Simulation summary

## CH2 adsorbed on Ru(0001), with a full layer of H in fcc hollows, coverage 0.99 per nm², intact
RPBE results
remark: not checked against measurements; a bond of the surface opens
adsorption energy (negative if bound): -3.48 eV

## the gas-phase dissociative electron attachment e⁻ + SeMe → Se⁻ + CH3
r²SCAN-D4//ωB97X-D3(BJ) results
remark: not checked against measurements
thermochemical threshold energy at 0 K: 0.56 eV

## amorphous mixed oxide of indium, gallium and zinc in the atomic proportions 1:3:2, O atom (bonded to 1 In and 2 Ga at 1.86 to 2.18 Å), defect-free, quenched sample 3
HSE06 on r²SCAN geometries results
remark: such values missed their lab check; a learned potential made the glass
quadrupole coupling C_Q of ¹⁷O: 4.69 MHz

## Si(110) with hydrogen termination, reaction SnCl2(g) + H* → SnHCl2* (insertion in a surface bond) at a surface Si atom, 1.25 nm² cell
transition-state theory on HSE06-D3(BJ)//r²SCAN+rVV10 results
remark: not checked against measurements
log10 of the rate of crossing the barrier in s⁻¹ (from the gas at 1 Torr, per free site, 400 °C): -6.0
log10 of the rate of crossing the barrier in s⁻¹ (from the gas at 1 Torr, per free site, 600 °C): -4.3
log10 of the rate of crossing the barrier in s⁻¹ (from the gas at 1 Torr, per free site, 800 °C): -3.1
log10 of the rate of crossing the barrier in s⁻¹ (from the gas at 1 Torr, per free site, 1000 °C): -2.3
log10 of the rate constant of crossing the barrier in s⁻¹ (from the adsorbed state, 400 °C): 0.2
log10 of the rate constant of crossing the barrier in s⁻¹ (from the adsorbed state, 600 °C): 3.0

## Si at the coincidence interface of Ru(0001) with Al-terminated α-Al2O3(0001), one solute atom per 0.76 nm², matched at 3:1 surface cells, rotated by 30°, Al2O3 strained by -1.6% and -1.6%
RPBE results
remark: not checked against measurements; an idealized interface, with no sites tried inside the Al2O3; the cell's two interfaces act on each other across the thin layer
segregation energy from a substitutional site in bulk Ru (negative if bound) (most stable site): -0.61 eV

## pair of neutral He and Tl atoms in vacuum, lowest electronic state found, spin-unrestricted
scalar-relativistic r²SCAN results
net number of unpaired spins (0.1 Å apart): 3
net number of unpaired spins (0.125 Å apart): 3
net number of unpaired spins (0.15 Å apart): 3
net number of unpaired spins (0.2 Å apart): 3
net number of unpaired spins (0.25 Å apart): 3
net number of unpaired spins (0.3 Å apart): 3

## pair of neutral Ti and Hf atoms in vacuum, lowest electronic state found, relative to the separate atoms
scalar-relativistic CCSD(T) results
remark: not checked against measurements; lacks spin-orbit coupling, which matters here; less sure, as one determinant describes the pair poorly
interaction energy (1.8 Å apart): 0.748 eV

## clean (001)-oriented Si0.5Ge0.5 surface with a 2×1 surface unit cell, reaction AsH3(g) → AsH2* + H* (dissociative adsorption) at the two atoms of one dimer (bare Si and bare Si), 2.46 nm² cell
r²SCAN+rVV10 results
remark: one random arrangement of the alloy
zero-point correction to the activation barrier (from the adsorbed state): -0.08 eV
zero-point correction to the transition-state energy (relative to the separated reactants): -0.01 eV
zero-point correction to the adsorption energy before reaction: 0.07 eV
zero-point correction to the reaction energy (from the separated reactants to the product): 0.06 eV

## monoclinic InGaZnO4 (#10), Ag_Ga, Ga and Zn ordered in rows, charge -1, spin 1/2, about Cs symmetry, nucleus: O with 2 Zn at 1.91 Å, 1 Ga at 1.96 Å and 1 Ag at 2.23 Å, 2.23 Å from the atom with the most spin
r²SCAN on HSE06 geometries results
remark: in a test radical the isotropic part was over 25% off the all-electron value
isotropic ¹⁷O hyperfine coupling a: -25.8 MHz
axial ¹⁷O hyperfine coupling b (A∥ = a + 2b): -12.6 MHz

## the gas-phase dissociative ionization e⁻ + LuCl3 → LuCl2 + Cl⁺ + 2 e⁻
CCSD(T)//ωB97X-D3(BJ) results
remark: not checked against measurements
thermochemical threshold energy at 0 K: 18.06 eV

## first transition state in the aqueous cleavage of the Ga-O bond of Ga(OH)2(H2O)-OZn(OH)(H2O)2 (a cluster model of an oxide of In, Ga, Zn or Sn, such as IGZO or ITO) by oxalic acid, 3 further explicit waters, etchant at 1 mol/L, a path on which the metal first binds the new group; at this point: Ga-O forms
ωB97M-V/SMD//B3LYP-D4 results
remark: the vibrations don't confirm a saddle
Ga-O Wiberg bond order (bond to the leaving group): 0.57
intrinsic atomic orbital charge on the central Ga: 1.36 e
intrinsic atomic orbital charge on the leaving O: -0.95 e
Ga-O Wiberg bond order (forming bond): 0.06

## amorphous mixed oxide of indium, gallium and zinc in the atomic proportions 1:1:4, Zn atom (with a share of the trapped electrons; neighbours O at 1.98, 2.03 and 2.03 Å; nearest metal Zn at 2.52 Å; 1.76 Å from the defect) at an O vacancy (charge 0; the missing O was bonded to 4 Zn; nearest metals Zn at 1.5 Å, Zn at 1.8 Å, Zn at 1.9 Å, Zn at 3.2 Å and Zn at 3.3 Å)
r²SCAN ΔSCF results
remark: not checked against measurements; a learned potential made the glass
core-level Zn 2p binding-energy shift (relative to its element's mean in the defect-free film): -0.04 eV

## α-quartz SiO2 (#154), nearest-neighbor As_Si–B_Si pair, charge 0, C1 symmetry, local vibrational mode: the 2nd highest of 3, in a phonon gap
RPBE at r²SCAN's lattice results
remark: its lab check passed, but had no case like this; the structure may be metastable in r2SCAN
harmonic wavenumber: 888 cm-1

## ZnSe (F-43m), Frank partial of interstitial type, Burgers vector 1/3⟨111⟩, line along ⟨110⟩, fault plane (111), lowest core structure found, dipole array with cores 20 Å apart
HSE06 on r²SCAN geometries results
remark: not checked against measurements
line energy (core, elastic and stacking fault parts, mean of the Se and Zn cores): 0.909 eV/Å

## clean monoclinic ZrO2(-111), ordered monolayer of the alcohol C18H38O (R-OH → RO* + H*, R = octadecyl, H* on a surface anion)
rev-vdW-DF2 results
remark: not checked against measurements; a small difference, which magnifies errors; at one density or more, protons moved, so the layer isn't quite the equation's product
reaction energy per added molecule (on going from 2.25 to 4.51 per nm², negative if favourable): -2.6 eV

## tetragonal Al3Ta (#139), V_Al-V_Ta divacancy, D022 structure
PBEsol + transition-state theory with r²SCAN vibrations results
remark: the same calculation in r2SCAN missed its lab check on diffusion in compounds; a lower path may exist
log10 of the defect's own diffusion coefficient in cm²/s at 300 °C (along c): -30.3

## aqueous oxidation of the Si-Si bond of SiH2(OH)-Si(GeH3)3 (a cluster model of SiGe) by peracetic acid, 3 further explicit waters, etchant at 1 mol/L, multistep oxidation
PBE0-D3(BJ)/SMD//B3LYP-D4 results
remark: this method missed its lab check; in ωB97M-V/SMD it lies below a neighboring minimum, so is no barrier from that side
Gibbs energy of the first transition state relative to the separated reactants (Si-O forms and 2 H transfers, 25 °C): 60.9 kJ/mol

## gaseous SiMeF2, name: difluoro(methyl)silicon
B2GP-PLYP-D3(BJ)//ωB97X-D3(BJ) results
adiabatic electron affinity: 1.51 eV

## CH3F adsorbed on a β-Si3N4(0001) surface terminated with 6.0 NH2 nm⁻² and 6.0 NH nm⁻², coverage 0.67 per nm², intact
r²SCAN+rVV10 results
shortest nonbonded distance from adsorbate F to surface H: 2.59 Å
largest change in C-F bond length on adsorption: 0.010 Å
largest change in C-H bond length on adsorption: -0.002 Å

## orthorhombic (oIII, Pca2_1) HfO2 with 1.56% of its oxygen sites left vacant without charge compensation, stress-free, Hf32O63 cell, uniform polarization reversal with the polar and spacer layers swapping roles
r2SCAN meta-GGA results
remark: not checked against measurements
energy of the reversed state relative to the start, with the dopants left in place: 8.4 meV per formula unit
spontaneous polarization (half the charge switched along c): 52.5 μC/cm²

## wurtzite AlN with Er on 50% of the cation sites, stress-free, one quasi-random Al24Er24N48 cell, single domain
DFT-LDA results
remark: not checked against measurements
elastic constant C11: 218 GPa
elastic constant C12: 137 GPa
elastic constant C13: 125 GPa
elastic constant C33: 168 GPa
elastic constant C44: 80 GPa

## gaseous B(OtBu)3
PBE0-D3(BJ) results
B-O distance (centre to ligand): 1.365 Å
intrinsic atomic orbital charge on the central B: 0.64 e
Bader charge on the central B: 2.38 e

## clean Si(001)-2×1, strained by −1.5% in its plane, reaction Sn (adatom) + Si (top layer) → Sn (top layer) + Si (adatom) (an adatom's exchange into the top layer), 2.29 nm² cell
transition-state theory on r²SCAN+rVV10 results
remark: not checked against measurements; a bare dimer is flat rather than buckled in some state; a spin crossing wasn't calculated
log10 of the rate constant of crossing the barrier in s⁻¹ (from an intermediate, 400 °C): 3.2
log10 of the rate constant of crossing the barrier in s⁻¹ (from an intermediate, 600 °C): 5.5
log10 of the rate constant of crossing the barrier in s⁻¹ (from an intermediate, 800 °C): 6.9
log10 of the rate constant of crossing the barrier in s⁻¹ (from an intermediate, 1000 °C): 7.9

## cubic Cu (#225), Sc_Cu at the (111) intrinsic stacking fault
RPBE on r²SCAN geometries results
remark: not checked against measurements
segregation energy (on the site nearest the fault plane, negative if bound): -0.039 eV